First-principles data

compound & symmetry & system & theory & remark & result & expt. \\
\hline
hydroxylated α-cristobalite SiO$_{2}$(101) (single silanols, 4.9 OH/nm²) & - & band of the O-H stretch of OH bonded to Hf (the 2nd highest in wavenumber of 3 such; one mode per cell) at the reacting site before the step Hf-O-H* + HfCl4 → Hf-O-HfCl3* + HCl (earlier: HfCl4 binds at O-H and loses Cl as HCl, then H2O replaces the grafted group's Cl with OH, releasing HCl (three times)), 1.6 nm² cell & DFT (PBEsol) & such values missed their lab check in r2SCAN+rVV10 & harmonic wavenumber 3752 cm-1 & - \\
cubic copper(I) nitride & - & - & RPBE//rev-vdW-DF2 & on a k-mesh that can miss the band edges & calculated electronic band gap 0.4 eV & optical gap 1.92 eV (anti-ReO3, UV-vis absorption) \\
bare Ru(0001) & - & (benzene)(1,3-cyclohexadiene)ruthenium adsorbed on a full inhibitor layer of aniline (bound by aniline → C6H6N* + ½ H2; 1.9 per nm²), less one molecule per cell,, 1.57 nm² cell & transition-state theory on r²SCAN+rVV10 & not checked against measurements; with estimated vibrations & E$_{a}$(molecular desorption, 250 °C) in the Arrhenius rate law 3.05 eV; log10 of the desorption prefactor of the molecularly adsorbed species in s⁻¹ at 250 °C 18.1; log10 of the rate coefficient for molecular desorption in s⁻¹ at 150 °C -18.2; log10 of the rate coefficient for molecular desorption in s⁻¹ at 250 °C -11.2; log10 of the rate coefficient for molecular desorption in s⁻¹ at 350 °C -6.6 & - \\
amorphous carbon hydrogenated to 36 at.% H (model composition C$_{96}$H$_{54}$) & - & one N2 molecule, at one cell's lowest site, centred 2.33 Å from the nearest atom of the undisturbed glass, closest contact N to H 2.41 Å & r²SCAN on r²SCAN+rVV10 geometries & not checked against measurements; the glass is a bond-switching model; for the intact gas, which may also react with the glass & dissolution energy (referenced to the free gas, negative if favorable) 0.16 eV & - \\
gaseous HfI(NMe2)3⁺ & - & doublet, cation of: tris(dimethylamido)iodohafnium & ωB97X-D3(BJ) & - & Hf partial atomic charge (Hirshfeld) 0.67 e; I partial atomic charge (Hirshfeld) -0.10 e; lowest charge on any dimethylamino ligand from Hirshfeld population analysis -0.01 e; most positive Hirshfeld fragment charge of a dimethylamido (NMe2) ligand 0.41 e; Hirshfeld spin population on the Hf atom 0.00; Hirshfeld spin population on the I atom 0.01 & - \\
amorphous InGaZnO_x (In/Ga/Zn molar ratio 2/1/2) & - & Zn atom (neighbours O at 1.97, 2.01, 2.03 and 2.10 Å; H at 1.83 Å; nearest metal Zn at 2.85 Å; 1.83 Å from the defect) at interstitial H (charge -1; as H on metal; nearest metals Zn at 1.8 Å, In at 1.9 Å, Zn at 2.4 Å, In at 3.3 Å and Zn at 3.4 Å) & r²SCAN ΔSCF & not checked against measurements; a learned potential made the glass; usually not the lowest form at this charge; without the cell's charged background, about 0.2 eV higher per unit of positive charge & E$_{B}$(Zn 2p) − ⟨E$_{B}$(Zn 2p, defect-free film)⟩ -0.69 eV & - \\
amorphous InGaZnO4 & - & Ga atom (neighbours O at 1.81, 1.83 and 1.83 Å; nearest metal Zn at 2.54 Å; 2.81 Å from the defect) with the most spin in its sphere at an O vacancy holding one H (charge 0; as H on metal; the missing O was bonded to 1 Ga and 2 Zn; nearest metals Zn at 1.9 Å, Ga at 1.9 Å, Zn at 2.2 Å, Ga at 2.8 Å and Zn at 2.9 Å) & DFT (r2SCAN) & a learned potential made the glass; the structure isn't a minimum in HSE06; this form is never the stable one in HSE06 & s contribution to the local spin moment in the PAW sphere 0.047 electrons; p-projected spin density integrated over the atomic PAW sphere 0.091 electrons; d-orbital spin population in the atom's PAW sphere 0.020 electrons & - \\
niobium trialuminide (NbAl$_{3}$) & #139 & (103) facet, outer planes as cut: Al/Al/Nb/Al at depths of 0.0/0.6/1.2/1.7 Å, axes: 3.8 × 3.8 × 8.6 Å & optB88-vdW//rev-vdW-DF2 & not checked against measurements & E$_{surf}$ (at mid-range chemical potentials) 2.0 J/m² & - \\
gas-phase dissociative ionization e⁻ + InMe(SMe) → In(SMe) + CH3⁺ + 2 e⁻ & - & - & B2GP-PLYP-D3(BJ)//ωB97X-D3(BJ) & not checked against measurements & reaction threshold energy from thermochemistry at 0 K 10.54 eV & - \\
Ti(NH)Cl$_{2}$(a) → Ti(NH)Cl(a) + Cl(a) on TiN(100)-N/Ti & - & - & RPBE//rev-vdW-DF2 & this method puts whole depositions too far uphill & surface reaction energy ΔE, each adsorbate in its own cell 0.84 eV & - \\
*AlHCl → *AlH + *Cl over Mo(110) & - & - & harmonic transition-state theory on rev-vdW-DF2 & this method missed its lab check on barriers; further bonds break past the saddle & log10 of the forward rate constant in s⁻¹ at 200 °C 8.5; log10 of the forward rate constant in s⁻¹ at 300 °C 9.1; log10 of the forward rate constant in s⁻¹ at 400 °C 9.5; log10(k$_{rev}$/s⁻¹) at 300 °C, per site at unit coverages 8.0 & - \\
monoclinic HfO2 & P21/c & F on O's site next to interstitial H, charge -1, spin 1/2, on the O site with 3 Hf at a mean 2.08 Å, about C1 symmetry, nucleus: Hf with 7 O at 2.05 to 2.26 Å, 3.41 Å from the atom with the most spin & hybrid DFT (HSE06) & hardly checked against measurements for such a metal; this charge is never the stable one; the orbital term is left out, and may be large; the isotropic part lacks core polarization & isotropic hyperfine coupling constant of ¹⁷⁷Hf 25.7 MHz; axial hyperfine constant b of hafnium-177 with A∥ = a + 2b -0.57 MHz & - \\